Relaxed structures from a DFT study of CH3O adsorbed on Ru(0001) precovered with 3.1 Me-amd per nm²

They can include metastable forms and reference structures, such as a clean host or a free molecule. Learned potentials proposed many of the starting structures, and made any amorphous part.

A slab (C21H48N10ORu100), relaxed in rev-vdW-DF2 with the first 50 atoms held:
180
Lattice="13.5531 0 0 -6.7765 11.7373 0 0 0 25" pbc="T T F"
Ru 0 1.565 6
Ru 2.711 1.565 6
Ru 5.421 1.565 6
Ru 8.132 1.565 6
Ru 10.842 1.565 6
Ru -1.355 3.912 6
Ru 1.355 3.912 6
Ru 4.066 3.912 6
Ru 6.777 3.912 6
Ru 9.487 3.912 6
Ru -2.711 6.26 6
Ru 0 6.26 6
Ru 2.711 6.26 6
Ru 5.421 6.26 6
Ru 8.132 6.26 6
Ru -4.066 8.607 6
Ru -1.355 8.607 6
Ru 1.355 8.607 6
Ru 4.066 8.607 6
Ru 6.776 8.607 6
Ru -5.421 10.955 6
Ru -2.711 10.955 6
Ru 0 10.955 6
Ru 2.711 10.955 6
Ru 5.421 10.955 6
Ru 1.355 0.782 8.138
Ru 4.066 0.782 8.138
Ru 6.777 0.782 8.138
Ru 9.487 0.782 8.138
Ru 12.198 0.782 8.138
Ru 0 3.13 8.138
Ru 2.711 3.13 8.138
Ru 5.421 3.13 8.138
Ru 8.132 3.13 8.138
Ru 10.843 3.13 8.138
Ru -1.355 5.477 8.138
Ru 1.355 5.477 8.138
Ru 4.066 5.477 8.138
Ru 6.777 5.477 8.138
Ru 9.487 5.477 8.138
Ru -2.711 7.825 8.138
Ru 0 7.825 8.138
Ru 2.711 7.825 8.138
Ru 5.421 7.825 8.138
Ru 8.132 7.825 8.138
Ru -4.066 10.172 8.138
Ru -1.355 10.172 8.138
Ru 1.355 10.172 8.138
Ru 4.066 10.172 8.138
Ru 6.777 10.172 8.138
Ru 8.115 1.543 10.273
Ru 0.004 1.577 10.277
Ru 2.706 1.567 10.271
Ru 5.426 1.557 10.275
Ru 10.844 1.563 10.264
Ru -1.358 3.899 10.289
Ru 1.348 3.917 10.285
Ru 4.049 3.922 10.27
Ru 6.778 3.918 10.26
Ru 9.49 3.904 10.264
Ru -2.702 6.265 10.273
Ru 0.004 6.258 10.294
Ru 2.718 6.257 10.295
Ru 5.426 6.257 10.265
Ru 8.114 6.259 10.268
Ru -4.067 8.606 10.277
Ru -1.361 8.605 10.295
Ru 1.347 8.605 10.284
Ru 4.061 8.611 10.265
Ru 6.792 8.604 10.265
Ru 5.425 10.946 10.253
Ru -5.42 10.96 10.258
Ru -2.706 10.952 10.263
Ru -0.001 10.952 10.285
Ru 2.703 10.96 10.277
Ru 1.385 0.793 12.307
Ru 4.045 0.799 12.307
Ru 9.529 0.813 12.35
Ru 2.716 3.102 12.322
Ru 5.402 3.092 12.287
Ru 8.092 3.141 12.285
Ru 10.791 3.081 12.349
Ru 9.478 5.43 12.282
Ru -1.383 5.466 12.327
Ru 2.746 7.833 12.31
Ru -1.37 10.165 12.319
Ru 4.089 10.178 12.288
Ru 6.789 10.176 12.285
Ru 6.752 0.734 12.429
Ru 12.207 0.75 12.36
Ru -0.008 3.155 12.411
Ru 1.382 5.506 12.393
Ru 4.134 5.496 12.364
Ru 6.736 5.475 12.37
Ru -2.766 7.825 12.363
Ru 0.002 7.807 12.404
Ru 8.181 7.818 12.364
Ru 5.431 7.855 12.376
Ru -4.064 10.191 12.416
Ru 1.374 10.18 12.394
N 10.069 1.933 14.234
N -4.114 7.689 14.234
H 8.111 2.774 14.303
H 5.276 3.366 14.341
N 5.518 5.462 14.252
H 9.758 5.568 14.268
N 12.071 0.79 14.44
O -0.186 3.335 14.429
H -1.088 5.257 14.353
N 6.691 0.347 14.52
H 2.848 4.214 14.547
N 1.478 5.788 14.476
N 0.062 7.629 14.49
N 5.542 7.761 14.463
N -4.095 9.992 14.517
N 1.521 10.411 14.468
H 2.895 8.83 14.579
H 5.393 9.821 14.647
H -6.498 11.451 14.64
H -1.152 9.333 14.651
H 2.872 0.311 14.821
H 4.896 1.381 14.773
C -1.06 4.267 14.936
C 9.456 6.408 14.944
C 11.089 1.441 15.018
C 8.988 2.589 14.969
H -2.113 3.923 14.969
C 5.572 4.211 14.999
C 5.623 6.585 15.038
C 0.773 6.705 15.147
C -4.171 8.793 15.055
C 13.222 0.408 15.237
C 2.266 4.834 15.249
C 2.512 9.652 15.209
C 0.802 11.299 15.151
C -0.797 8.498 15.279
C 5.72 8.965 15.255
C 5.749 1.048 15.382
H 9.292 3.562 15.396
H 6.585 3.995 15.377
H 8.474 6.138 15.369
C -3.991 11.131 15.421
H 0.278 1.303 15.457
H 6.785 9.125 15.502
H 3.376 10.284 15.485
H -1.691 7.953 15.634
H -3.324 6.379 15.736
H 8.579 1.954 15.771
H 1.631 4.141 15.829
H 4.855 4.174 15.839
H 6.196 1.939 15.862
H 2.983 5.34 15.921
H -0.764 4.571 15.966
H 2.103 9.204 16.132
H -3.103 11.039 16.067
H -4.873 11.237 16.074
H 5.361 0.4 16.184
H -0.284 8.925 16.158
H 5.129 8.959 16.189
H 6.168 11.643 16.183
C 11.136 1.673 16.511
C 5.841 6.443 16.527
C -4.293 8.628 16.553
C 0.732 6.688 16.663
C 0.998 11.414 16.652
H 12.109 2.11 16.781
H 6.549 5.634 16.753
H 8.748 7.698 16.824
H 10.35 2.342 16.87
H 2.064 11.353 16.907
H 7.389 0.621 17.049
H 4.898 6.195 17.043
H -0.304 6.774 17.022
H 6.23 7.366 16.968
H -3.299 8.611 17.033
H -4.847 9.463 16.998
H 11.047 0.719 17.057
H 1.154 5.77 17.079
H 1.291 7.539 17.088
H 0.49 10.598 17.196

A slab (C21H48N10ORu100), relaxed in rev-vdW-DF2 with the first 50 atoms held:
180
Lattice="13.5531 0 0 -6.7765 11.7373 0 0 0 25" pbc="T T F"
Ru 0 1.565 6
Ru 2.711 1.565 6
Ru 5.421 1.565 6
Ru 8.132 1.565 6
Ru 10.842 1.565 6
Ru -1.355 3.912 6
Ru 1.355 3.912 6
Ru 4.066 3.912 6
Ru 6.777 3.912 6
Ru 9.487 3.912 6
Ru -2.711 6.26 6
Ru 0 6.26 6
Ru 2.711 6.26 6
Ru 5.421 6.26 6
Ru 8.132 6.26 6
Ru -4.066 8.607 6
Ru -1.355 8.607 6
Ru 1.355 8.607 6
Ru 4.066 8.607 6
Ru 6.776 8.607 6
Ru -5.421 10.955 6
Ru -2.711 10.955 6
Ru 0 10.955 6
Ru 2.711 10.955 6
Ru 5.421 10.955 6
Ru 1.355 0.782 8.138
Ru 4.066 0.782 8.138
Ru 6.777 0.782 8.138
Ru 9.487 0.782 8.138
Ru 12.198 0.782 8.138
Ru 0 3.13 8.138
Ru 2.711 3.13 8.138
Ru 5.421 3.13 8.138
Ru 8.132 3.13 8.138
Ru 10.843 3.13 8.138
Ru -1.355 5.477 8.138
Ru 1.355 5.477 8.138
Ru 4.066 5.477 8.138
Ru 6.777 5.477 8.138
Ru 9.487 5.477 8.138
Ru -2.711 7.825 8.138
Ru 0 7.825 8.138
Ru 2.711 7.825 8.138
Ru 5.421 7.825 8.138
Ru 8.132 7.825 8.138
Ru -4.066 10.172 8.138
Ru -1.355 10.172 8.138
Ru 1.355 10.172 8.138
Ru 4.066 10.172 8.138
Ru 6.777 10.172 8.138
Ru -0.006 6.258 10.244
Ru 0.007 1.556 10.264
Ru 2.718 1.569 10.288
Ru 5.405 1.569 10.279
Ru 8.148 1.561 10.281
Ru 10.836 1.558 10.282
Ru -1.362 3.908 10.272
Ru 1.366 3.909 10.278
Ru 4.072 3.907 10.287
Ru 6.78 3.914 10.272
Ru 9.478 3.901 10.273
Ru 2.718 6.236 10.268
Ru -2.713 6.252 10.278
Ru 5.419 6.266 10.274
Ru 8.142 6.266 10.266
Ru -4.068 8.61 10.273
Ru -1.36 8.611 10.282
Ru 1.34 8.617 10.278
Ru 4.078 8.618 10.262
Ru 6.777 8.606 10.27
Ru -0.002 10.949 10.277
Ru 5.412 10.947 10.261
Ru -5.411 10.96 10.266
Ru -2.706 10.961 10.277
Ru 2.71 10.958 10.303
Ru 6.755 0.749 12.29
Ru 1.331 0.794 12.312
Ru 12.23 0.808 12.308
Ru -0.015 3.083 12.312
Ru 10.878 3.108 12.306
Ru -1.321 5.47 12.328
Ru 1.345 5.484 12.327
Ru 4.067 5.487 12.313
Ru -0.016 7.802 12.326
Ru 2.718 7.794 12.282
Ru 8.134 7.852 12.308
Ru -4.055 10.176 12.303
Ru -1.375 10.168 12.318
Ru 9.516 0.74 12.419
Ru 4.05 0.797 12.426
Ru 2.721 3.139 12.409
Ru 8.076 3.137 12.36
Ru 5.488 3.158 12.365
Ru 9.537 5.443 12.367
Ru 6.793 5.508 12.354
Ru -2.777 7.825 12.405
Ru 5.38 7.859 12.362
Ru 4.081 10.116 12.355
Ru 1.332 10.182 12.405
Ru 6.796 10.197 12.385
O -0.026 6.269 13.891
N 6.835 3.135 14.23
N 4.715 8.925 14.249
H 2.75 8.06 14.286
H 6.834 1.004 14.375
H 9.787 3.239 14.436
N 9.98 5.316 14.423
N 6.832 5.441 14.433
N 9.745 0.316 14.492
N 3.904 0.999 14.531
N 2.88 3.083 14.498
N -3.253 7.595 14.478
N 6.62 10.219 14.486
N 1.342 10.392 14.505
H 11.489 1.486 14.563
H 2.317 5.085 14.598
H 7.195 7.488 14.598
H -0.248 9.049 14.638
H -3.651 9.617 14.616
H -1.833 10.952 14.737
H -5.295 11.496 14.693
C 3.642 8.214 14.946
C 6.927 1.909 15.015
C 6.76 4.268 15.012
C 10.072 4.052 15.13
C -3.361 6.426 15.121
C 5.642 9.543 15.055
C 3.32 2.021 15.171
C 6.895 6.645 15.244
C 2.167 11.211 15.162
C 10.823 0.94 15.255
C 2.403 4.219 15.273
C -0.136 6.266 15.301
H 3.947 7.214 15.304
C -3.383 8.785 15.286
C 0.461 9.558 15.31
C -6.074 11.043 15.326
C -2.368 11.67 15.374
H 7.905 1.833 15.518
H 11.098 3.85 15.491
H -0.472 5.273 15.646
H -0.862 7.03 15.618
H 1.406 4.031 15.71
H 5.915 6.887 15.683
H 0.134 0.128 15.801
H 11.437 0.194 15.783
H 6.122 1.832 15.758
H 0.843 6.492 15.761
H 3.228 8.797 15.784
H -2.439 9.059 15.794
H 1.021 8.779 15.862
H -3.174 11.137 15.901
H 10.46 1.674 15.999
H 9.381 3.993 15.993
H -4.182 8.699 16.047
H -0.122 10.135 16.05
H 3.103 4.502 16.083
H 7.632 6.56 16.058
H -5.575 10.462 16.122
H 5.112 0.288 16.151
C 6.54 4.135 16.5
C -3.226 6.346 16.631
C 5.59 9.438 16.564
C 3.125 1.923 16.673
H 5.576 3.634 16.682
C 2.137 11.204 16.679
H 2.715 0.938 16.936
H -2.548 5.527 16.906
H 4.9 8.665 16.916
H 7.317 3.525 16.985
H 6.505 5.109 16.996
H 6.591 9.197 16.954
H 5.293 10.392 17.03
H 1.144 11.529 17.031
H 9.657 0.134 17.121
H 2.436 2.682 17.05
H 9.361 6.133 17.119
H -2.828 7.27 17.061
H 2.295 10.195 17.09
H 4.075 2.021 17.226

A slab (C21H48N10ORu100), relaxed in rev-vdW-DF2 with the first 50 atoms held:
180
Lattice="13.5531 0 0 -6.7765 11.7373 0 0 0 25" pbc="T T F"
Ru 0 1.565 6
Ru 2.711 1.565 6
Ru 5.421 1.565 6
Ru 8.132 1.565 6
Ru 10.842 1.565 6
Ru -1.355 3.912 6
Ru 1.355 3.912 6
Ru 4.066 3.912 6
Ru 6.777 3.912 6
Ru 9.487 3.912 6
Ru -2.711 6.26 6
Ru 0 6.26 6
Ru 2.711 6.26 6
Ru 5.421 6.26 6
Ru 8.132 6.26 6
Ru -4.066 8.607 6
Ru -1.355 8.607 6
Ru 1.355 8.607 6
Ru 4.066 8.607 6
Ru 6.776 8.607 6
Ru -5.421 10.955 6
Ru -2.711 10.955 6
Ru 0 10.955 6
Ru 2.711 10.955 6
Ru 5.421 10.955 6
Ru 1.355 0.782 8.138
Ru 4.066 0.782 8.138
Ru 6.777 0.782 8.138
Ru 9.487 0.782 8.138
Ru 12.198 0.782 8.138
Ru 0 3.13 8.138
Ru 2.711 3.13 8.138
Ru 5.421 3.13 8.138
Ru 8.132 3.13 8.138
Ru 10.843 3.13 8.138
Ru -1.355 5.477 8.138
Ru 1.355 5.477 8.138
Ru 4.066 5.477 8.138
Ru 6.777 5.477 8.138
Ru 9.487 5.477 8.138
Ru -2.711 7.825 8.138
Ru 0 7.825 8.138
Ru 2.711 7.825 8.138
Ru 5.421 7.825 8.138
Ru 8.132 7.825 8.138
Ru -4.066 10.172 8.138
Ru -1.355 10.172 8.138
Ru 1.355 10.172 8.138
Ru 4.066 10.172 8.138
Ru 6.777 10.172 8.138
Ru -0.004 1.565 10.278
Ru 2.71 1.562 10.256
Ru 5.428 1.569 10.288
Ru 8.124 1.558 10.283
Ru 10.841 1.559 10.266
Ru -1.355 3.911 10.279
Ru 1.352 3.912 10.279
Ru 4.073 3.916 10.268
Ru 6.769 3.914 10.293
Ru 9.484 3.913 10.273
Ru 5.418 6.247 10.275
Ru 8.127 6.245 10.28
Ru -2.726 6.259 10.271
Ru 0.013 6.258 10.269
Ru 2.704 6.262 10.278
Ru -4.056 8.605 10.272
Ru -1.356 8.604 10.261
Ru 1.357 8.601 10.272
Ru 4.067 8.614 10.288
Ru 6.759 8.616 10.265
Ru 2.711 10.948 10.283
Ru 5.417 10.945 10.305
Ru -5.433 10.952 10.273
Ru -2.72 10.95 10.26
Ru 0.006 10.954 10.275
Ru 4.057 0.753 12.293
Ru 12.202 0.797 12.315
Ru 2.732 3.125 12.292
Ru 8.15 3.124 12.309
Ru 10.845 3.124 12.292
Ru -1.381 5.461 12.291
Ru 4.054 5.484 12.31
Ru -2.656 7.82 12.344
Ru 2.708 7.817 12.318
Ru 5.396 7.829 12.316
Ru 8.147 7.816 12.267
Ru 1.329 10.135 12.32
Ru -1.376 10.184 12.297
Ru 1.389 0.778 12.373
Ru 6.745 0.766 12.401
Ru 9.493 0.787 12.368
Ru -0.012 3.138 12.391
Ru 5.41 3.101 12.419
Ru 1.359 5.455 12.405
Ru 6.779 5.505 12.398
Ru 9.468 5.455 12.411
Ru -0.04 7.845 12.357
Ru -4.089 10.169 12.357
Ru 4.03 10.189 12.448
Ru 6.831 10.173 12.398
O -1.359 7.484 14.048
N -5.332 10.095 14.241
H 8.149 7.967 14.305
N 1.69 0.652 14.441
N 9.637 0.838 14.435
N 6.487 0.758 14.493
H 8.356 2.493 14.528
H 2.319 2.65 14.539
N 5.376 2.804 14.519
N -0.095 3.355 14.48
N 1.206 5.285 14.495
N 9.257 5.398 14.52
N 6.978 5.838 14.461
H 5.938 7.655 14.454
N 3.774 10.45 14.536
H 12.511 1.49 14.603
H 0.498 10.554 14.592
H 4.109 4.447 14.701
H -2.27 4.905 14.693
H 2.589 6.83 14.668
H 4.033 8.419 14.84
H 4.942 6.255 14.899
H -1.739 9.367 14.862
C 5.945 6.683 15.017
C 8.296 8.837 14.979
C -5.084 11.203 15.01
C 9.182 2.038 15.111
C 0.446 4.39 15.137
C 3.435 11.597 15.137
C 2.321 1.743 15.168
C 5.933 1.772 15.165
H 9.975 2.794 15.177
C 8.108 5.626 15.157
C -1.406 8.353 15.163
C -0.808 2.35 15.256
C 10.454 5.232 15.337
C 1.855 6.31 15.302
C 0.156 11.349 15.277
H 3.367 1.488 15.393
C 4.716 3.801 15.353
H -4.271 8.683 15.448
C 4.135 9.346 15.413
H -0.41 8.436 15.634
H 11.794 2.731 15.661
H 1.146 7.074 15.671
H 7.502 8.754 15.742
H -2.8 6.181 15.81
H 5.183 9.414 15.768
H 5.441 4.428 15.894
H -2.12 7.969 15.92
H -0.663 10.931 15.889
H 0.999 11.586 15.947
H 8.785 1.843 16.124
H -0.214 1.96 16.104
H 1.802 2.003 16.108
H 4.035 3.355 16.099
H 10.331 4.487 16.143
H 6.095 6.962 16.075
H 2.396 5.884 16.169
H 3.47 9.276 16.294
H -3.658 10.697 16.542
C -4.708 11.035 16.461
C 10.509 0.038 16.614
C 0.211 4.561 16.623
C 5.924 1.767 16.683
C 8.089 5.61 16.672
H 10.578 1.097 16.885
H 0.042 5.62 16.865
H 4.69 11.3 16.867
H 1.976 0.236 17.017
H -0.658 3.993 16.969
H 8.537 4.673 17.036
H -5.331 10.282 16.959
H 6.678 1.091 17.096
H 4.943 1.449 17.079
H 6.119 2.774 17.076
H 7.072 5.663 17.073
H 8.68 6.434 17.106
H 1.085 4.23 17.21
H 2.96 11.313 17.253

A slab (C21H48N10ORu100), relaxed in rev-vdW-DF2 with the first 50 atoms held:
180
Lattice="13.5531 0 0 -6.7765 11.7373 0 0 0 25" pbc="T T F"
Ru 0 1.565 6
Ru 2.711 1.565 6
Ru 5.421 1.565 6
Ru 8.132 1.565 6
Ru 10.842 1.565 6
Ru -1.355 3.912 6
Ru 1.355 3.912 6
Ru 4.066 3.912 6
Ru 6.777 3.912 6
Ru 9.487 3.912 6
Ru -2.711 6.26 6
Ru 0 6.26 6
Ru 2.711 6.26 6
Ru 5.421 6.26 6
Ru 8.132 6.26 6
Ru -4.066 8.607 6
Ru -1.355 8.607 6
Ru 1.355 8.607 6
Ru 4.066 8.607 6
Ru 6.776 8.607 6
Ru -5.421 10.955 6
Ru -2.711 10.955 6
Ru 0 10.955 6
Ru 2.711 10.955 6
Ru 5.421 10.955 6
Ru 1.355 0.782 8.138
Ru 4.066 0.782 8.138
Ru 6.777 0.782 8.138
Ru 9.487 0.782 8.138
Ru 12.198 0.782 8.138
Ru 0 3.13 8.138
Ru 2.711 3.13 8.138
Ru 5.421 3.13 8.138
Ru 8.132 3.13 8.138
Ru 10.843 3.13 8.138
Ru -1.355 5.477 8.138
Ru 1.355 5.477 8.138
Ru 4.066 5.477 8.138
Ru 6.777 5.477 8.138
Ru 9.487 5.477 8.138
Ru -2.711 7.825 8.138
Ru 0 7.825 8.138
Ru 2.711 7.825 8.138
Ru 5.421 7.825 8.138
Ru 8.132 7.825 8.138
Ru -4.066 10.172 8.138
Ru -1.355 10.172 8.138
Ru 1.355 10.172 8.138
Ru 4.066 10.172 8.138
Ru 6.777 10.172 8.138
Ru -0.013 1.554 10.274
Ru 2.697 1.571 10.284
Ru 5.426 1.57 10.265
Ru 8.137 1.569 10.273
Ru 10.844 1.571 10.275
Ru -1.365 3.914 10.275
Ru 1.37 3.92 10.298
Ru 4.052 3.909 10.255
Ru 6.785 3.91 10.29
Ru 9.477 3.91 10.283
Ru -2.716 6.257 10.266
Ru 0.001 6.273 10.289
Ru 2.706 6.267 10.29
Ru 5.42 6.267 10.27
Ru 8.136 6.258 10.265
Ru -4.073 8.616 10.265
Ru -1.357 8.612 10.276
Ru 1.358 8.592 10.272
Ru 4.062 8.613 10.274
Ru 6.771 8.609 10.27
Ru -2.707 10.944 10.269
Ru -5.423 10.965 10.268
Ru -0.012 10.961 10.261
Ru 2.718 10.96 10.263
Ru 5.421 10.963 10.269
Ru 6.789 0.764 12.296
Ru 9.463 0.759 12.31
Ru 5.407 3.13 12.318
Ru -0.025 3.159 12.284
Ru -1.372 5.483 12.304
Ru 4.069 5.463 12.314
Ru 9.494 5.496 12.305
Ru 5.438 7.846 12.303
Ru 8.111 7.859 12.306
Ru -4.102 10.169 12.317
Ru 1.394 10.208 12.293
Ru 4.064 10.172 12.305
Ru 6.793 10.158 12.321
Ru 1.362 0.793 12.362
Ru 4.078 0.754 12.367
Ru 12.155 0.777 12.408
Ru 8.089 3.126 12.404
Ru 10.845 3.13 12.405
Ru 1.317 5.544 12.411
Ru 6.811 5.495 12.4
Ru -2.739 7.83 12.382
Ru 2.743 7.814 12.4
Ru -0.06 7.873 12.366
Ru -1.327 10.146 12.363
Ru 2.684 3.085 12.465
O 4.098 3.99 13.872
N 1.874 1.825 14.221
H 0.02 2.866 14.324
N -0.616 9.046 14.265
H 1.375 9.814 14.33
N 3.932 0.81 14.441
N 11.818 0.83 14.498
N 10.998 3.007 14.507
N 7.722 3.15 14.487
H -0.57 4.829 14.547
N 6.953 5.348 14.503
N 1.198 5.928 14.486
N 2.87 7.537 14.5
N -2.664 7.983 14.465
H 5.891 0.192 14.635
H 8.614 1.258 14.642
H 10.631 5.055 14.594
H 4.539 8.783 14.585
H 5.843 10.64 14.633
H 9.12 6.91 14.669
H 6.691 7.416 14.673
C 2.832 1.238 15.011
C 0.814 2.463 14.987
C -1.646 8.58 15.048
C 0.512 9.615 15.007
C 11.357 1.9 15.165
C 7.26 4.219 15.152
C -0.004 5.513 15.196
C 2.018 6.752 15.159
C 5 0.295 15.272
C 8.107 1.992 15.29
C 4.021 4.058 15.283
C 10.644 4.192 15.281
C 6.625 6.518 15.309
C -3.782 7.545 15.288
C 3.739 8.428 15.255
C 5.451 11.422 15.302
H -0.661 6.373 15.414
H 0.274 10.567 15.507
H 1.2 3.307 15.578
H 2.966 4.082 15.599
H 4.503 4.981 15.636
H -4.385 8.405 15.635
H 3.191 9.323 15.609
H 7.24 1.482 15.74
H 0.301 1.758 15.653
H 4.526 3.188 15.735
H 9.642 4.123 15.727
H 5.595 6.48 15.703
H -2.022 11.04 15.679
H 0.908 8.913 15.755
H 4.614 10.989 15.879
H 6.258 11.673 16.019
H 5.24 0.976 16.108
H 8.792 2.262 16.109
H -2.184 4.415 16.083
H 0.192 4.983 16.148
H 4.222 7.951 16.124
H 7.312 6.657 16.164
H -3.458 6.955 16.166
C 2.573 1.061 16.486
H 1.658 0.463 16.627
C -1.647 8.739 16.554
C 11.27 1.83 16.676
C 7.099 4.145 16.66
C 1.929 6.764 16.674
H -2.611 9.149 16.894
H -0.849 9.391 16.919
H 3.393 0.538 16.986
H 10.743 0.916 16.987
H 2.415 2.023 16.999
H 6.786 3.141 16.972
H 6.353 4.858 17.025
H 0.926 7.072 17.007
H -1.535 7.758 17.047
H 12.272 1.789 17.136
H 10.742 2.686 17.105
H 2.097 5.752 17.078
H 2.652 7.439 17.137
H 8.048 4.364 17.18
